monoclinic hafnium dioxide, Ru_i defect, total spin moment of 0 μB in the 0 charge state and 1 μB in the -1 charge state, with a metastable structure in the 0 charge state by HSE06 + one-dimensional multiphonon theory (remark: a lower electronic state was found; one charge is never the lowest (negative U); such values missed their lab check badly, and real capture can be far faster) -> direct non-radiative multiphonon capture cross-section for electrons at 300 K, defect initially in charge state 0 2.7e-15 cm², direct non-radiative multiphonon capture cross-section for electrons at 150 K, defect initially in charge state 0 3.8e-15 cm², direct non-radiative multiphonon capture cross-section for electrons at 450 K, defect initially in charge state 0 2.2e-15 cm², electron trapping coefficient at 300 K via direct multiphonon emission, trap charge state 0 prior to capture 2.6e-08 cm³/s, thermal activation energy of σ_n near 300 K, electron capture at q = 0 -0.01 eV